DFT results

amorphous phase of MgSiO3, reaction Si-O + HF → Si-F + H-O of one molecule with one Si-O bond, at one 1.61 Å bond picked as typical, with the attacked Si bonded to 4 O, and the leaving O to 2 Si and 1 Mg at angles of 126° and 130° to the bond, with the molecule beside it, before it reacts by r2SCAN+rVV10 (remark: a learned potential made the glass; other bonds change too) => Bader effective charge of the Si being attacked 3.25 e, Bader effective charge of the departing O atom -1.65 e, AIM charge on the fluorine atom from the reactant molecule -0.82 e, Bader charge on the transferred H atom 0.68 e
OSG network (SiCOH) of composition Si27C18O45H54 with 1.5 silicon atoms per CH3 group, reaction Si-O + HCl → Si-Cl + H-O of one molecule with one Si-O bond, at one 1.62 Å bond picked as typical, with the attacked Si bonded to 3 O and 1 C, and the leaving O to 2 Si at an angle of 150° to the bond, at the transition state by r2SCAN+rVV10 (remark: the glass is a bond-switching model) => Bader effective charge of the Si being attacked 3.06 e, Bader effective charge of the departing O atom -1.48 e, AIM charge on the chlorine atom from the reactant molecule -0.75 e, Bader charge on the transferred H atom 0.66 e
hydrogen-free a-SiOC containing 9 at.% carbon (Si42C10O64 cell), reaction Si-O + HF → Si-F + H-O of one molecule with one Si-O bond, at one 1.63 Å bond picked as typical, with the attacked Si bonded to 4 O, and the leaving O to 2 Si at an angle of 134° to the bond, at the transition state by r2SCAN+rVV10 (remark: the glass is a bond-switching model; the attacked bond doesn't fully break) => Bader effective charge of the Si being attacked 3.26 e, Bader effective charge of the departing O atom -1.59 e, AIM charge on the fluorine atom from the reactant molecule -0.82 e, Bader charge on the transferred H atom 0.72 e
a-SiN:H ([H] = 20 at.%, cell composition Si44N62H26), reaction Si-N + H2 → Si-H + H-N of one molecule with one Si-N bond, at one 1.78 Å bond picked for a low product, with the attacked Si bonded to 4 N, and the leaving N to 3 Si at angles of 124° and 124° to the bond, with the molecule beside it, before it reacts by r2SCAN+rVV10 (remark: the glass is a bond-switching model) => Bader effective charge of the Si being attacked 3.04 e, Bader effective charge of the departing N atom -2.28 e, net atomic charge of the molecule's attacking H from Bader analysis 0.02 e, Bader charge on the transferred H atom -0.03 e
fluorosilicate glass (SiOF) with 7 atomic percent fluorine (model composition Si36F8O68), reaction Si-O + HCl → Si-Cl + H-O of one molecule with one Si-O bond, at one 1.62 Å bond picked as typical, with the attacked Si bonded to 4 O, and the leaving O to 2 Si at an angle of 142° to the bond, in the product by r2SCAN+rVV10 (remark: the glass is a bond-switching model) => Bader effective charge of the Si being attacked 3.19 e, Bader effective charge of the departing O atom -1.46 e, AIM charge on the chlorine atom from the reactant molecule -0.74 e, Bader charge on the transferred H atom 0.66 e
amorphous SiO2 structure of typical density obtained via bond-switching moves, reaction Si-O + NH3 → Si-NH2 + H-O of one molecule with one Si-O bond, at one 1.62 Å bond picked as typical, with the attacked Si bonded to 4 O, and the leaving O to 2 Si at an angle of 157° to the bond, before the molecule comes by r2SCAN+rVV10 (remark: the glass is a bond-switching model) => Bader effective charge of the Si being attacked 3.27 e, Bader effective charge of the departing O atom -1.65 e
amorphous hydrogenated silicon carbonitride (a-SiCN:H) containing 39 at.% hydrogen (Si36N22C28H54 model), reaction Si-N + H2S → Si-SH + H-N of one molecule with one Si-N bond, at one 1.75 Å bond picked as typical, with the attacked Si bonded to 1 N and 3 C, and the leaving N to 3 Si at angles of 119° and 143° to the bond, before the molecule comes by r2SCAN+rVV10 (remark: the glass is a bond-switching model) => Bader effective charge of the Si being attacked 2.80 e, Bader effective charge of the departing N atom -2.32 e
amorphous SiOCN with 11 at.% H (Si40O40N18C10H14 model), reaction Si-C + HF → Si-F + H-C of one molecule with one Si-C bond, at one 1.84 Å bond picked as typical, with the attacked Si bonded to 1 O and 3 C, and the leaving C to 2 H and 2 Si at angles of 105°, 109° and 114° to the bond, in the product by r2SCAN+rVV10 (remark: the glass is a bond-switching model) => Bader effective charge of the Si being attacked 2.98 e, Bader effective charge of the departing C atom -0.69 e, AIM charge on the fluorine atom from the reactant molecule -0.87 e, Bader charge on the transferred H atom 0.01 e